Simulation summary

With r2SCAN, we obtain for nitrogen substituting for oxygen in amorphous indium gallium zinc oxide (In:Ga:Zn = 2:3:1) (at the oxygen site bound to gallium at 1.81 and 1.87 Å and to indium at 2.25 Å before defect formation) (remark: a learned potential made the glass; not checked against measurements, and a related check on crystals missed; one site in one model) a transition level above valence band (+1/-1) of 0.47 eV.

Calculations on the reaction Co(iPr-dad)2(g) + 2 SiH2I2(g) → CoSi2(s) + 3 CH3CCH(g) + 2 CH3CN(g) + 1/2 C2H4(g) + 2 HCN(g) + 5 H2(g) + 4 HI(g) (iPr-dad: 1,4-diisopropyl-1,4-diazabutadiene) with optB88-vdW//rev-vdW-DF2 (remark: this method missed its lab check, putting depositions too far uphill) yield an electronic reaction energy of 13.89 eV, a reaction free energy with each gas at 1 bar (200 °C) of 2.43 eV, a reaction free energy with each gas at 1 bar (300 °C) of 0.43 eV and a reaction free energy with each gas at 1 bar (400 °C) of -1.57 eV.

Calculations on InMe3 adsorbed on a free monolayer of h-BN (undissociated, 0.74 molecules/nm²) with ωB97M-V//r2SCAN+rVV10 (remark: not checked against measurements) yield an adsorption energy (negative if bound) of -0.68 eV.

With HSE06 on r2SCAN geometries, we obtain for an O atom (bonded to 1 In, 1 Ga and 1 Zn; 1.66 Å from the defect) at interstitial H (charge +1; as a hydroxyl; nearest metals In at 2.4 Å, In at 2.7 Å, Zn at 2.8 Å, Ga at 2.8 Å and In at 2.9 Å) in amorphous form of InGaZnO$_{4}$ (remark: such values missed their lab check; a learned potential made the glass) a quadrupole coupling C_Q of ¹⁷O of -3.22 MHz.

With PBE0-D3(BJ) on r2SCAN+rVV10 geometries, we obtain for the reaction Si-O + H2O → Si-OH + H-O of one molecule with one Si-O bond in amorphous Al$_{2}$SiO$_{5}$ network (single site chosen for a low-energy product: bond length 1.61 Å, Si under attack bound to 4 O, departing O bound to 1 Si and 1 Al with a bond angle of 113°) (remark: barely checked against measurements; a learned potential made the glass; other bonds change too; probably about 0.2 eV too low, to judge by coupled cluster on molecules; the search is unsure in glasses with a metal; the highest of 2 saddles; includes the molecule's move from another atom, where it may react more easily; a higher saddle may lie on the way) an activation barrier (from the molecule's lowest state beside the bond) of 2.03 eV.

Calculations on gas-phase silyl group transfer between IrCl₃ and SiH₄ producing Ir(SiH₃)Cl₂ and HCl with r2SCAN-D4//ωB97X-D3(BJ) (remark: not checked against measurements; strong spin-orbit coupling is left out) yield a transition-state enthalpy at 298 K (relative to the separated reactants, triplet path, step 2 of 2) of -63.2 kJ/mol.

Calculations on the reaction cyclo[C(CH2)CCCCHCH]* + O* → cyclo[C(CH)CCCCHCH]* + OH* on Ru(10-15) with harmonic transition-state theory on optB88-vdW//rev-vdW-DF2 (remark: the same calculation in rev-vdW-DF2 missed its lab check on barriers) yield a log10 of the forward rate constant in s⁻¹ (200 °C, per site at unit coverages) of -1.9, a log10 of the forward rate constant in s⁻¹ (300 °C, per site at unit coverages) of 0.7, a log10 of the forward rate constant in s⁻¹ (400 °C, per site at unit coverages) of 2.6 and a log10 of the backward rate constant in s⁻¹ (300 °C, per site at unit coverages) of 4.8.

With HSE06, we obtain for the point defect Pt$_{\mathrm{Al}}$ in w-AlN (chemical potentials referenced to the elemental phases) (remark: a hybrid suits this metal reservoir poorly; not checked against measurements) a formation energy with Fermi level in mid gap of 7.68 eV, a most stable charge with Fermi level in mid gap of 0.00 e, a formation energy with Fermi level at valence band top (charge +2) of 5.46 eV, a formation energy with Fermi level at valence band top (charge +1) of 6.06 eV, a formation energy with Fermi level at valence band top (charge 0) of 7.68 eV and a formation energy with Fermi level at valence band top (charge -1) of 10.50 eV.

Calculations on tantalum-doped 2H-MoS$_{2}$ (P63/mmc) at a doping level of 3.7×10²⁰ atoms/cm³ (2% Mo-site substitution) (bulk layered material, ordered neutral dopants, lattice constants fixed at pristine r2SCAN+rVV10 values, SOC neglected) with r2SCAN on r2SCAN+rVV10 geometries (remark: the same calculation in HSE06 missed its lab check) yield an optical effective mass along c (undoped host with as many holes in rigid bands) of 0.913 m_e and an optical effective mass perpendicular to c (undoped host with as many holes in rigid bands) of 0.734 m_e.

Calculations on one N2 molecule in amorphous HfO$_{2}$ network (lowest-energy interstitial site of one cell, centre 2.47 Å from the nearest pristine host atom, shortest contact with the host N···O 2.50 Å) with r2SCAN on r2SCAN+rVV10 geometries (remark: not checked against measurements; a learned potential made the glass; for the intact gas, which may also react with the glass) yield a solution energy (from the free gas, negative if bound) of 0.88 eV.

With HSE06 (relaxed in HSE06), we obtain for O interstitial in amorphous In-Ga-Zn-O (In:Ga:Zn = 10:1:1) (at a site where it rests at charge 0 as a peroxide ion, with O bonded to In at 2.23 Å, In at 2.25 Å, and O bonded to Zn at 1.97 Å, In at 2.26 Å, In at 2.41 Å, Fermi level at the conduction band minimum, against ½O2) (remark: a learned potential made the glass; not checked against measurements, and a related check on crystals missed; one site in one model) a formation energy (charge 0) of 0.94 eV, a formation energy (charge -1) of 0.75 eV and a formation energy (charge -2) of 0.10 eV.

Calculations on the reaction RuO4 → RuO4* (in which the surface's Si-N bond parts) at a full inhibitor layer of 2,2,6,6-tetramethyl-3,5-heptanedione (enol) (bound by Hthd + NH2* → C11H19O2* + NH3; 1.7 per nm²) on NH$_{2}$/NH-terminated amorphous Si$_{3}$N$_{4}$ (4.3 NH$_{2}$/nm², 4.3 NH/nm²) (10 Pa gas pressure, 1.16 nm² cell) with transition-state theory on r2SCAN+rVV10 (remark: not checked against measurements; a structure isn't fully relaxed; from a constrained structure, not a true saddle; its edge-sharing tetrahedra may be unusually reactive; its electronic state is in doubt; one patch of a glass that a learned potential made; other bonds change too; the slab has a lower form; with estimated vibrations) yield a log10 of the prefactor of the reaction from the adsorbed state in s⁻¹ (250 °C) of 12.3 and a log10 of the rate constant of the reaction from the adsorbed state in s⁻¹ (250 °C) of -21.8.

With DD-RSH-CAM, we obtain for the point defect Co$_{\mathrm{Y}}$ in yttrium aluminum nitride YAl$_{3}$N$_{4}$ (space group Cm) (ordered alloy) (remark: this method missed its lab check on levels) a zero phonon line (hole capture at charge -1) of 2.20 eV, a relaxation energy (hole capture at charge -1) of 0.74 eV, a mean phonon energy (hole capture at charge -1) of 82 meV, a lower bound on the Huang Rhys factor (hole capture at charge -1) of 9.0, a classical barrier to nonradiative capture (hole capture at charge -1) of 0.72 eV and an emission peak if radiative (hole capture at charge -1) of 1.46 eV.

With r2SCAN, we obtain for the Σ33 (714)[11-2] symmetric tilt grain boundary in CsCl-type RhAl (remark: not checked against measurements) a grain boundary energy of 1.673 J/m² and an excess volume per area of 0.46 Å.

With detailed balance with unit sticking on optB88-vdW//rev-vdW-DF2, we obtain for HF/RhSi(011) (MnP-type, Si-terminated, axes b < a < c) (remark: the same calculation in rev-vdW-DF2 missed its lab check on binding energies) a log10 of the desorption rate constant in s⁻¹ (200 °C) of 10.6, a log10 of the desorption rate constant in s⁻¹ (300 °C) of 11.1 and a log10 of the desorption rate constant in s⁻¹ (400 °C) of 11.5.

Calculations on a regular Si-N bond near the interface of nitrided SiO2 on 4H-SiC(11-20) (0.8 Å into the 4H-SiC from interface 1, total charge 0, reaction: Si-N + H2 → Si-H + H-N) with r2SCAN+rVV10 + transition-state theory with a kT/h prefactor (remark: one path at one site in one model; not checked against measurements) yield a log10 of the zero-point-corrected forward rate per second (at 125 °C) of -14.2, a log10 of the zero-point-corrected forward rate per second (at 400 °C) of -2.9, a log10 of the zero-point-corrected reverse rate per second (at 125 °C) of 3.0 and a log10 of the zero-point-corrected reverse rate per second (at 400 °C) of 7.3.

With HSE06 on r2SCAN geometries, we obtain for a Zn atom (bonded to 4 O; to 5 O without the defect; 3.97 Å from the defect) at an O vacancy holding one H (charge +1; as H on metal; the missing O was bonded to 1 In, 1 Ga and 2 Zn; nearest metals Zn at 1.9 Å, In at 2.0 Å, Ga at 2.9 Å, Zn at 3.5 Å and Zn at 3.6 Å) in a-In–Ga–Zn–O with cation ratio In:Ga:Zn = 5:1:6 (remark: such values missed their lab check; a learned potential made the glass; includes a lasting rearrangement of the glass) a quadrupole coupling C_Q of ⁶⁷Zn of 26.3 MHz.

With ωB97M-V//ωB97X-D3(BJ), we obtain for the gas-phase dissociative electron attachment e⁻ + GeCl3(NMe2) → GeCl3⁻ + NMe2 (remark: not checked against measurements) a thermochemical threshold energy at 0 K of -0.83 eV.

Calculations on the reaction Al(CH3)3(g) + H* → Al(CH3)2* + CH4(g) (exchange with a surface group; the two bonds swap partners) at a surface C atom on H-covered 4H-SiC(000-1) (0.98 nm² cell) with r2SCAN+rVV10 (remark: not checked against measurements) yield an activation barrier (from the adsorbed state) of 1.32 eV, a transition-state energy (relative to the separated reactants) of 0.85 eV, a reverse barrier (from the adsorbed products) of 1.72 eV and an overall barrier (largest rise from any state to a later one, desorption included) of 1.32 eV.

With rev-vdW-DF2, we obtain for CH$_{3}$N(C)CH$_{2}$* → CH$_{3}$N(C)CH* + H* on Co(0001) (remark: this method missed its lab check) an activation barrier from the adsorbed reactant of 0.49 eV.

With r2SCAN+rVV10, we obtain for bis(ethylbenzene)molybdenum adsorbed on a full inhibitor layer of aniline (bound by aniline → C6H6N* + ½ H2; 2.0 per nm²) on bare W(110) surface (A = 1.48 nm² per cell) (remark: not checked against measurements; a structure isn't fully relaxed) a molecular adsorption energy (negative if bound) of -1.20 eV.

With PBEsol, we obtain for Zr-doped rocksalt AlN with Zr on 18.8% of cation sites and charge-compensating cation vacancies on 6.25% (zero pressure, one Al$_{36}$Zr$_{9}$N$_{48}$ SQS) (remark: not checked against measurements) a lattice constant a of 4.189 Å.

Calculations on the reaction O-H* + Si(OH)(OtBu)3 → O-Si(OH)(OtBu)2* + tBuOH (Si(OH)(OtBu)3 = tris(tert-butoxy)(hydroxy)silane) on methylated amorphous SiO2 (a model of SiOCH), with 2.8 Si-CH3 and 1.4 OH per nm² (1.45 nm² cell, gas at 10 Pa) with transition-state theory on HSE06-D3(BJ)//r2SCAN+rVV10 (remark: r2SCAN+rVV10 missed its lab check on sticking probabilities; one patch of a glass that a learned potential made; the slab may have a lower form) yield a Arrhenius activation energy of the reaction from the adsorbed state (250 °C) of 1.21 eV, a log10 of the rate constant of the reaction from the adsorbed state in s⁻¹ (250 °C) of 0.1, a log10 of the reverse rate constant in s⁻¹ (250 °C) of 0.3 and a log10 of the reaction probability per collision (250 °C) of -9.4.

With RPBE, we obtain for BH$_{3}$(ads) on clean Cu(111) (undissociated, 1.14 molecules/nm²) (remark: the same calculation in r2SCAN+rVV10 missed its lab check) an adsorption energy (against half a free B2H6 molecule) of -0.02 eV.